{"formula": "hydroxylated m-ZrO2(-111) with 4.5 bridging OH/nm²", "case": "reaction O-H* + Hf(NMe2)4 → O-Hf(NMe2)3* + HNMe2 (Hf(NMe2)4 = tetrakis(dimethylamido)hafnium) at a full inhibitor layer of butylphosphonic acid (bound by BuPO3H2 + OH* → PC4H10O3* + H2O; 4.5 per nm²), 1.33 nm² surface unit cell, gas-phase pressure of 10 Pa", "xc": "transition-state theory on HSE06-D3(BJ)//r2SCAN+rVV10", "remark": "not checked against measurements; from a constrained structure, not a true saddle; the final products' energy is unknown; the reference layer relaxed to a lower form; with estimated vibrations", "log10(net TOF / s⁻¹) at 150 °C, without competing reactions": -134.0, "log10(net TOF / s⁻¹) at 250 °C, without competing reactions": -110.0, "log10(net TOF / s⁻¹) at 350 °C, without competing reactions": -93.6}